First-principles data

Task: estimate the HSE06 hybrid DFT result for a neutral Vac_Si center (site 7 of 7) in Si₇C₃Ge₄ (space group Cm, monoclinic) (42-atom cell, from the pure elements) (remark: doubtful: it includes the strain energy of another functional's geometry).
Answer: E_f 1.97 eV

Task: estimate the DFT (PBEsol) result for a neutral Vac_Ni center in calcium nickel oxide CaNi₃O₄ (space group Pm3̄n, cubic) (32-atom cell, from the pure elements) (remark: doubtful).
Answer: E_f 1.71 eV